Calculated properties

At the hybrid DFT (HSE06) level, a N(As) center in zinc-blende aluminium arsenide in F-43m (electrically neutral) shows a N-Al bond length (4 nearest Al atoms) of 2.03 Å and a harmonic nitrogen–aluminum stretch constant for the 4 closest aluminum atoms of 3.0 eV/Å².